First-principles data

Crystal & Case & Theory & Remark & Result \\
\hline
ferroelectric orthorhombic (Pca2_1) Hf$_{0.5}$Zr$_{0.5}$O$_{2}$ with 3.12% uncompensated oxygen vacancies (per O site) & σ = 0, Hf$_{16}$Zr$_{16}$O$_{62}$ SQS (one configuration), monodomain, direction 1 = longest axis, direction 3 = +P defined from the fluorite structure & PBEsol & not checked against measurements & piezoelectric constant e33 -1.75 C/m²; piezoelectric constant e31 -1.34 C/m²; piezoelectric constant e32 -1.52 C/m²; piezoelectric constant e15 -0.21 C/m²; piezoelectric constant e24 0.72 C/m² \\
reaction Ir(CH2CHCHCH2)(Cp)* + O* → Ir(cyclo[CCHCHCHCH])(CH2CHCHCH2)* + OH* on Ir(111) & - & rev-vdW-DF2 & this method puts whole depositions too far uphill & reaction energy (each species adsorbed separately) -2.87 eV \\
SiCl$_{2}$* → SiCl* + Cl* on Rh(111) & - & r2SCAN+rVV10//rev-vdW-DF2 & not checked against measurements; the slab's lower magnetic state isn't used & reaction energy (each species adsorbed separately) -0.70 eV \\
amorphous InGaZnO$_{4}$ quenched at 3 K/ps & O atom (bonded to 1 In, 1 Ga and 1 Zn; 3.56 Å from the defect) at an O vacancy holding one H (charge -1; as H on metal; the missing O was bonded to 2 In, 1 Ga and 1 Zn; nearest metals In at 1.3 Å, In at 2.1 Å, Ga at 2.3 Å, Zn at 2.7 Å and Ga at 3.4 Å) & HSE06 on r2SCAN geometries & such values missed their lab check; a learned potential made the glass; metals trap two of the electrons, and in HSE06 such forms are almost never as stable as charge +1 & quadrupole coupling C_Q of ¹⁷O 5.32 MHz \\